DFT results

At the r2SCAN level, ScTa5C5 [Cm, no. 8] shows a bulk modulus of 259 GPa.

At the r2SCAN level, ReIr [P-6m2] shows a bulk modulus of 398 GPa.

According to r2SCAN, LaInS3 [Pnma, no. 62] has a bulk modulus of 80 GPa.

At the r2SCAN level, SrCu2O3 [Cmmm, no. 65] shows a bulk modulus of 108 GPa.